{"compound": "(10-10)-oriented wurtzite indium monophosphide surface", "space_group": "P63mc, No. 186", "system": "film thickness 10.7 Å", "method": "r2SCAN meta-GGA", "E_vac − E_VBM [eV]": 5.36, "measured": "InP (F-43m): ionisation energy = 5.7 eV (photoemission threshold)"}
{"compound": "Mg2CdZn3O6", "space_group": "R3, No. 146", "method": "SevenNet-0 (machine-learned potential)", "volume per atom [Å3/atom]": 13.0}
{"compound": "ordered Cd0.4Zn0.6Se0.8Te0.2", "space_group": "Imm2, No. 44", "method": "PET-MAD-S 1.6 (machine-learned potential)", "remark": "without LO-TO splitting", "highest Γ-point phonon frequency [cm^-1]": 219}
{"compound": "Fe6CoNiB8", "space_group": "Pm, No. 6", "method": "DFT (PBEsol)", "average distance from Ni to its 7 nearest neighbors [Å]": 2.123, "average distance from Co to its 7 nearest neighbors [Å]": 2.099}
{"compound": "Mg3ZnO4", "space_group": "Pm-3m", "system": "Li substituting for Zn, 1 in 8", "method": "PET-OMat-S (machine-learned potential)", "substitution energy [eV]": -1.31}
{"compound": "MoSeTe", "space_group": "Pnma", "system": "sheet, 3 layers", "method": "rVV10", "E_vac − E_VBM [eV]": 4.99}
{"compound": "(001)-oriented magnesium monoxide surface", "system": "film thickness 4.2 Å", "method": "HSEsol", "E_vac − E_VBM [eV]": 6.43, "measured": "MgO (Fm-3m): ionisation energy = 9.1 eV (UPS)"}
{"compound": "zinc blende cadmium(II) selenide", "space_group": "F-43m, No. 216", "system": "neutral Se vacancy (VSe), 32 atoms per supercell", "method": "DFT (PBE)", "mean outward displacement of first-shell atoms from the defect site [Å]": -0.407, "largest displacement of a host atom [Å]": 0.407}
{"compound": "(11-20)-oriented GaAlO3 surface", "space_group": "R-3, No. 148", "system": "film thickness 7.4 Å", "method": "DFT (PBE)", "avg. NN distance rNN [Å]": 1.856, "film thickness t from the outermost nuclear positions [Å]": 6.886, "shortest interatomic distance [Å]": 1.768}
{"compound": "1T-HfS2", "space_group": "P-3m1", "system": "sheet, 2 layers", "method": "HSE06 hybrid DFT", "computed VBM–CBM gap [eV]": 1.94, "measured": "bulk HfS2 (P-3m1): band gap = 1.96 eV (indirect)"}
{"compound": "(110)-oriented L10 NiFe surface", "system": "film thickness 8.9 Å", "method": "DFT (PBE)", "avg. NN distance rNN [Å]": 2.480, "film thickness t from the outermost nuclear positions [Å]": 7.074, "shortest interatomic distance [Å]": 2.464}
{"compound": "Fe5ZnO8", "space_group": "F-43m, No. 216", "method": "PBE+U", "remark": "not the ground state", "net magnetization [μ_B/atom]": 1.71, "measured": "Zn0.5Fe2.5O4 (alloy, spinel, Fd-3m): saturation moment per atom = 0.829 μB"}
{"compound": "(11-20)-oriented Ge3C surface", "space_group": "P-6m2, No. 187", "system": "film thickness 5.5 Å", "method": "revPBE", "WF [eV]": 4.39}
{"compound": "(11-20)-oriented Cd2PCl surface", "space_group": "R3m, No. 160", "system": "film thickness 6.5 Å", "method": "revPBE+D3", "computed VBM–CBM gap [eV]": 1.50}
{"compound": "layered lithium niobite", "system": "neutral O vacancy (VO), supercell size: 32 atoms, reference: pure elements", "method": "DFT (PBE)", "remark": "doubtful: it includes the strain energy of another functional's geometry", "energy of formation [eV]": 5.84}
{"compound": "ordered Ga0.5In0.5N", "space_group": "P3m1, No. 156", "system": "neutral N vacancy (VN) (next to 3 Ga and 1 In), supercell size: 36 atoms, reference: pure elements", "method": "SevenNet-l3i5 (machine-learned potential)", "energy of formation [eV]": 2.93}
{"compound": "magnesium monosulfide", "system": "slab model of the (001) surface, ~10 Å thick", "method": "HSE06@PBE", "E_vac − E_VBM [eV]": 6.27}
{"compound": "ordered Ta0.5Nb0.5VSe5", "space_group": "Cm, No. 8", "method": "PBE+D3(BJ)", "formation energy from the elements [eV/atom]": -0.32}
{"compound": "Pt2Si", "space_group": "I4/mmm", "system": "(100) surface, 9.8 Å film", "method": "r2SCAN meta-GGA", "computed VBM–CBM gap [eV]": 0.00}
{"compound": "(001)-oriented ordered Si0.5Sn0.5 surface", "space_group": "Pmma, No. 51", "system": "d_slab = 18.3 Å, hydrogen termination", "method": "r2SCAN meta-GGA", "electron affinity χ [eV]": 4.09}
{"compound": "KNiFeAs2", "space_group": "I-4m2", "method": "MACE-MPA-0 (machine-learned potential)", "volume per atom [Å3/atom]": 19.9}
{"compound": "TiVSe2Te2", "space_group": "Pm", "system": "sheet, 1 layer", "method": "PBE+D3(BJ)", "avg. NN distance rNN [Å]": 2.574, "separation of the outermost nuclei along the surface normal [Å]": 3.349, "a-axis lattice constant [Å]": 3.526, "b lattice parameter [Å]": 6.075}
{"compound": "(100)-oriented ordered Hf0.5Ti0.5O2 surface", "space_group": "C2/m, No. 12", "system": "film thickness 12.2 Å", "method": "DFT (PBE)", "electron affinity χ [eV]": 3.47}
{"compound": "Cu3NbSe2S2", "space_group": "Cmm2, No. 35", "method": "r2SCAN+D3(BJ)-ATM", "mean electronic dielectric constant ε∞": 6.729, "direction-averaged n(0)": 2.594}